A Li-for-Zn substitution in InGaZnO$_4$ (space group No. 10) (Ga and Zn ordered in rows, charge -1, atom: Ga with 5 O at 1.87 to 2.05 Å, 3.1 Å from the defect) was studied in r2SCAN meta-GGA, where its Bader charge of Ga (ground state) equals 1.93 e and its change in the Bader charge of Ga (from the perfect crystal) equals 0.00 e. The As–P complex (As$_\text{N}$–P$_\text{N}$) in wurtzite GaN (charge 0, atom: Ga with 2 N at 1.91 Å, 1 P at 2.20 Å and 1 As at 2.25 Å, 2.2 Å from the defect) was studied in r2SCAN meta-GGA, where its Bader charge of Ga (ground state) equals 1.21 e and its change in the Bader charge of Ga (from the perfect crystal) equals -0.40 e.